Simulation summary

Compound; Symmetry; Case; Functional; Remark; Result; expt.
ZrGa₃; I4/mmm, no. 139; (100) facet, 5.9 Å thick layer; PET-OMat-S (machine-learned potential); -; γ_surf 1.4 J/m²; -
Cs₂PtH₃F₃; Fmm2, no. 42; -; PET-MAD-S 1.6 (machine-learned potential); -; volume per atom 20 Å³ per atom; -
HfWN₂O₂; Pc, no. 7; -; PET-OMat-S (machine-learned potential); -; min. optical phonon freq. at Γ (imag. as negative) 114.4 cm⁻¹; -
Ga₂AlAs₃; Imm2, no. 44; (010) facet, 12.1 Å thick layer; MS2; -; ionisation energy 5.3 eV; -
CdBe3S3Se; P3m1; As substituting for S (site 1 of 3), 1 in 12; PBE; -; "computed largest gap near E_F 1.111 eV; computed HOMO-LUMO gap 0.000 eV"; -
GeSb2SeTe3; -; neutral Te vacancy (next to 3 Ge and 3 Sb) in a sheet, 28-atom cell, from the pure elements; PBEsol; doubtful; formation energy 1.7 eV; -
CuPt-ordered InGaSb₂; -; (112̄0) facet, 6.6 Å thick layer; LDA; -; electronic density of states near the Fermi level (within about 0.2 eV) 0.087 states/eV per atom; -
TiMoS₂Se₂; P3m1, no. 156; -; RPBE; -; electronic density of states near the Fermi level (within about 0.4 eV) 0.281 states/eV per atom; -
Sb4SeS5; -; sheet; r2SCAN; doubtful; electron affinity χ 4.5 eV; -
AgCu₂Sn; Pmmn, no. 59; (100) facet, 4.4 Å thick layer; PW91; doubtful: it includes the strain energy of another functional's geometry; γ_surf 0.8 J/m²; -
In₆AlGaTe₈; Amm2, no. 38; -; r2SCAN; -; computed bandgap energy 0.4 eV; -
Ga; Cmce; (010) surface, 15.5 Å film; r2SCAN+D3(BJ); doubtful: it includes the strain energy of another functional's geometry; γ_surf 1.3 J/m²; Ga (Cmce): mean surface energy 0.77 J/m² (293 K)
CaCdPCl; Pmm2, no. 25; S_Cl center, with 25% sulfur; PBE; -; "cell length a 4.315 Å; b-axis length 5.336 Å; cell parameter along the c axis 4.180 Å; per-atom volume change ΔV/V_0 -0.897 %"; -
PbSe; Cmcm, no. 63; freestanding sheet, thickness of 3 layers; PBE0@PBE; -; electron affinity χ 3.1 eV; PbSe (Fm-3m): electron affinity 4.2 eV
PtNi₂; I4/mmm, no. 139; (100) facet, 5.3 Å thick layer; LDA; -; magnetic moment per atom 0.6 μB per atom; -
WMoSe₄; Pmma, no. 51; -; r2SCAN+D3(BJ); -; E_f -0.7 eV atom⁻¹; -